Calculated properties

Cd$_2$GeO$_4$ (R$\bar{3}$, #148) by HSE -> computed smallest direct band-gap energy E$_g$,dir 3.08 eV, computed electronic band gap E$_g$ with SOC included 3.08 eV, calculated density 5.21 g cm⁻³, energy above the lowest-energy combination of other phases 34 meV per atom [experiment: Cd2GeO4 (amorphous): optical gap = 3.4 eV; Cd2GeO4 (olivine, Pnma): density = 6.4 g/cm³ (direct density measurement)]
CaMgGeO$_4$ olivine by HSE -> computed smallest direct band-gap energy E$_g$,dir 5.56 eV
zircon LuVO$_4$ by HSE -> computed smallest direct band-gap energy E$_g$,dir 4.48 eV [experiment: band gap = 3.8 eV (single crystal)]
MgB$_2$C$_2$ (Pnnm, #58) by r²SCAN -> computed smallest direct band-gap energy E$_g$,dir 2.07 eV
Cu$_2$CdGeTe$_3$Se (Cm, #8) by HSE -> computed smallest direct band-gap energy E$_g$,dir 0.71 eV
Nd$_2$Sn$_2$O$_7$ (Fd$\bar{3}$m, #227) by HSE (remark: 4f levels left out) -> computed smallest direct band-gap energy E$_g$,dir 4.45 eV [experiment: band gap = 3.5 eV (pyrochlore)]
stannite Cu$_2$CdSiTe$_4$ by HSE -> computed smallest direct band-gap energy E$_g$,dir 1.33 eV
CuSbS$_3$ (P2$_1$/c, #14) by HSE06+D3 -> computed smallest direct band-gap energy E$_g$,dir 1.54 eV, calculated density 4.59 g cm⁻³, energy above the lowest-energy combination of other phases 97 meV per atom